DFT results

Task: estimate the optB88-vdW on rev-vdW-DF2 geometries result for an ordered monolayer of the alcohol C10H5F17O (R-OH → RO* + H*, R = 1H,1H,2H,2H-perfluorodecyl, H* on a surface anion) on adsorbate-free α-Al2O3(0001) (remark: this kind of calculation missed its lab check; at one density or more, a surface atom has sunk, which raises the work function, and another form may be as low).
Answer: surface density that minimises the energy per adsorbed molecule (2.04, 2.56 and 3.41 compared) 2.04 molecules/nm²

Task: estimate the BEEF-vdW on rev-vdW-DF2 geometries result for an ordered monolayer of the phosphonic acid C11H26NO3P (R-PO(OH)2 → RPO3H* + ½ H2, R = 11-aminoundecyl) on bare Cu(111) (remark: this kind of calculation missed its lab check).
Answer: surface density that minimises the energy per adsorbed molecule (3.64, 4.55 and 5.21 compared) 3.64 molecules/nm²

Task: estimate the BEEF-vdW on rev-vdW-DF2 geometries result for an ordered monolayer of the amine C4H11N (R-NH2 → RNH2*, R = butyl) on bare monoclinic HfO2(001) (remark: this kind of calculation missed its lab check; at one density or more, includes a rearrangement of the surface).
Answer: surface coverage giving the lowest energy per molecule, out of 2.53 and 3.79 2.53 molecules/nm²